Computed values

Task: estimate the DFT (PBEsol) result for VHfCN (R3m, #160) (+2% uniaxial strain along [1-100], other dimensions held).
Answer: DOS within ~0.2 eV of EF 0.462 states/eV per atom, avg. Fermi velocity vF 3.940 10⁵ m/s, energy difference ΔE with respect to the unstrained lattice 6.391 meV atom⁻¹ and σ_uniaxial (tensile > 0) 10.02 GPa

Q: What does DFT (PBEsol) give for BaYCu₂O₅ (P4/mmm, #123)?
A: The DOS within ~0.2 eV of EF is 0.450 states/eV per atom.